Calculated properties

[r²SCAN] La₃FeC₄ in #12: fractional change in magnetic moment per fractional change in volume = 2.32, bulk modulus under hydrostatic loading = 86.3 GPa
[r²SCAN] Ti₂Ir₂In in #127: Drude plasma frequency = 3.74 eV, rms electron group velocity at EF = 3.58 ×10⁵ m/s, product of resistivity and mean free path = 13.7 ×10⁻¹⁶ Ω m², minimum plasma energy ħω_p = 3.20 eV, highest plasma frequency ωp in any direction = 3.98 eV, ρ × λ (best axis) = 12.5 ×10⁻¹⁶ Ω m²
[r²SCAN] CsCmO3 in Pm-3m: per-atom electron population of the occupied O(2p) states = 4.7, O 2p-band center vs. EF (occupied states) = -1.83 eV
[r2SCAN+rVV10] NaTlAg2Te2 in P-3m1: principal EFG component Vzz at the Na site = 0.20 ×10²¹ V/m², EFG asymmetry parameter η at the Na site = 0.00, unsigned quadrupole coupling constant (QCC) of Na = 0.512 MHz, highest nuclear quadrupole resonance frequency of sodium = 0.256 MHz, principal EFG component Vzz at the Tl site = 0.88 ×10²¹ V/m², EFG asymmetry parameter η at the Tl site = 0.00
[r²SCAN] BaScB₁₂ in #225: Ba 5d partial density of states at the Fermi level per eV per Ba atom = 0.075, Sc 3d partial density of states at the Fermi level per eV per Sc atom = 0.90, B 2p partial density of states at the Fermi level per eV per B atom = 0.034
[r²SCAN] Ba₃Mn₃N₅ in #2: elastic constant C45 = 4.5 GPa, elastic constant C46 = -6.6 GPa, elastic constant C56 = -0.4 GPa
[r2SCAN+rVV10] TiTaSe4 in P2/m: CIELAB lightness L* = 63, colour parameter a* = 13, yellowness (b*) = 16, C* value in CIELAB color space = 21
[r²SCAN] La2Ga3Al5 in P-4m2: worst-axis ρ0λ = 17.5 ×10⁻¹⁶ Ω m²
[r²SCAN] Mg2Ag5In in Pbam: width of the hyperbolic region = 0.00 eV, mean ε2 over 800–2500 nm (interband only, no Drude term) = 26
[r²SCAN] MnGaGe in I4/mmm: imaginary part of the interband dielectric function at 0.5 eV = 35, imaginary part of the interband dielectric function at 0.75 eV = 24, imaginary part of the interband dielectric function at 1 eV = 19, imaginary part of the interband dielectric function at 1.25 eV = 16, imaginary part of the interband dielectric function at 1.5 eV = 20, imaginary part of the interband dielectric function at 2 eV = 16
[r²SCAN] La₂CoGa₇ in #115: unsigned quadrupole coupling constant (QCC) of Co = 58.2 MHz, highest nuclear quadrupole resonance frequency of cobalt = 12.5 MHz
[r2SCAN+rVV10] Ti₂AsSe₆ in #12: per-atom electron population of the occupied Ti(3d) states = 2.7, Ti 3d-band center vs. EF (occupied states) = -2.53 eV, per-atom electron population of the occupied As(4s) states = 1.8, As 4s-band center vs. EF (occupied states) = -10.79 eV, per-atom electron population of the occupied As(4p) states = 2.8, per-atom electron population of the occupied Se(4p) states = 4.4